We ran B2GP-PLYP-D3(BJ)//ωB97X-D3(BJ) on gaseous ReH4 (name: rhenium tetrahydride) (remark: not checked against measurements; spin-contaminated) and found that its anion vertical detachment energy is 3.09 eV.
We ran r²SCAN-D4//ωB97X-D3(BJ) on gaseous CoI (name: cobalt monoiodide) (remark: not checked against measurements; includes a large, rough spin-orbit shift; a ground state's spin is unsure; probably a little low, as the bonds to iodine come out too short) and found that its anion vertical detachment energy is 1.75 eV.
When gaseous RuF2(NH2) (name: amidodifluororuthenium) is calculated with CCSD(T)//ωB97X-D3(BJ) (remark: not checked against measurements), the anion vertical detachment energy is 2.20 eV.
We ran CCSD(T)//ωB97X-D3(BJ) on gaseous CoCl3 (name: cobalt trichloride) (remark: not checked against measurements; not a one-electron transition, so may not be a spectrum's first strong band) and found that its anion vertical detachment energy is 4.88 eV.
We ran CCSD(T)//ωB97X-D3(BJ) on gaseous Ru(OH) (name: hydroxoruthenium) (remark: not checked against measurements; a ground state's spin is unsure; not a one-electron transition, so may not be a spectrum's first strong band) and found that its anion vertical detachment energy is 1.28 eV.
We ran ωB97M-V//ωB97X-D3(BJ) on gaseous RhCl2(OH) (name: dichloro(hydroxo)rhodium) (remark: not checked against measurements) and found that its anion vertical detachment energy is 3.97 eV.
We ran ωB97M-V//ωB97X-D3(BJ) on gaseous ZrCl(NH2) (name: amidochlorozirconium) (remark: not checked against measurements) and found that its anion vertical detachment energy is 1.09 eV.
When gaseous GaMe3(OH2) (name: aquatrimethylgallium) is calculated with r²SCAN-D4//ωB97X-D3(BJ) (remark: not checked against measurements; the ion is at best metastable), the anion VDE (anion is a weakly bound complex of fragments) is 1.20 eV.
We ran PBE0-D3(BJ)//ωB97X-D3(BJ) on gaseous AlCl3(PMe3) (name: trichloro(trimethylphosphine)aluminium) (remark: not checked against measurements; the ion is at best metastable) and found that its anion VDE (anion is a weakly bound complex of fragments) is 2.91 eV.
When gaseous HNSi (name: iminosilylene) is calculated with r²SCAN-D4//ωB97X-D3(BJ) (remark: not checked against measurements; more diffuse functions might bind the anion more; the ion is at best metastable), the anion vertical detachment energy is 0.40 eV.
When gaseous ZnEt2(OMe2) (name: (dimethyl ether)diethylzinc) is calculated with r²SCAN-D4//ωB97X-D3(BJ) (remark: not checked against measurements; more diffuse functions might bind the anion more; the ion is at best metastable), the anion VDE (anion is a weakly bound complex of fragments) is 0.36 eV.
We ran B2GP-PLYP-D3(BJ)//ωB97X-D3(BJ) on gaseous Ir(C5Me5)(C2H4)2 (name: bis(ethylene)(pentamethylcyclopentadienyl)iridium) (remark: not checked against measurements; more diffuse functions might bind the anion more; the ion is at best metastable) and found that its anion vertical detachment energy is 0.12 eV.
We ran B2GP-PLYP-D3(BJ)//ωB97X-D3(BJ) on gaseous tfac (name: the neutral radical of the trifluoroacetylacetonato ligand) (remark: not checked against measurements; spin-contaminated) and found that its anion vertical detachment energy is 3.87 eV.
When gaseous N2H (name: diazenyl radical) is calculated with r²SCAN-D4//ωB97X-D3(BJ) (remark: not checked against measurements), the anion VDE (anion is a weakly bound complex of fragments) is 0.73 eV.
We ran PBE0-D3(BJ)//ωB97X-D3(BJ) on gaseous n-C3F7OCF=CF2 (name: perfluoro(propyl vinyl ether)) (remark: not checked against measurements) and found that its anion vertical detachment energy is 2.35 eV.
We ran B2GP-PLYP-D3(BJ)//ωB97X-D3(BJ) on gaseous VCl3(NHMe) (name: trichloro(methylamido)vanadium) (remark: not checked against measurements; spin-contaminated; an electronic state is unsure) and found that its anion vertical detachment energy is 4.06 eV.
When gaseous BH3(OH2) (name: aquatrihydridoboron) is calculated with CCSD(T)//ωB97X-D3(BJ) (remark: not checked against measurements; the ion is at best metastable), the anion VDE (anion is a weakly bound complex of fragments) is 0.50 eV.
When gaseous Ni(NMe2)2 (name: bis(dimethylamido)nickel) is calculated with r²SCAN-D4//ωB97X-D3(BJ) (remark: not checked against measurements), the anion vertical detachment energy is 1.25 eV.
We ran ωB97M-V//ωB97X-D3(BJ) on gaseous CoH2F (name: fluorodihydridocobalt) (remark: not checked against measurements; a structure keeps a stray imaginary mode; not a one-electron transition, so may not be a spectrum's first strong band) and found that its anion vertical detachment energy is 3.34 eV.
We ran CCSD(T)//ωB97X-D3(BJ) on gaseous Os(OH)2 (name: dihydroxoosmium) (remark: not checked against measurements) and found that its anion vertical detachment energy is 2.24 eV.
When gaseous RuFCl3 (name: trichlorofluororuthenium) is calculated with PBE0-D3(BJ)//ωB97X-D3(BJ) (remark: not checked against measurements), the anion vertical detachment energy is 4.56 eV.
We ran PBE0-D3(BJ)//ωB97X-D3(BJ) on gaseous MoH2Cl4 (name: tetrachlorodihydridomolybdenum) (remark: not checked against measurements) and found that its anion vertical detachment energy (after anion rearrangement) is 3.10 eV.
We ran r²SCAN-D4//ωB97X-D3(BJ) on gaseous W(OH)3 (name: trihydroxotungsten) (remark: not checked against measurements) and found that its anion vertical detachment energy is 0.93 eV.
When gaseous As(NMe2) (name: (dimethylamido)arsenic) is calculated with PBE0-D3(BJ)//ωB97X-D3(BJ) (remark: not checked against measurements), the anion vertical detachment energy is 0.81 eV.